DFT results

formula  symmetry  theory  result
orthorhombic W3Ni4Pt2  Immm  DFT-r2SCAN  formation enthalpy -0.14 eV atom⁻¹
tetragonal ScAl  I-4  DFT-r2SCAN  atomic volume 19.3 Å3/atom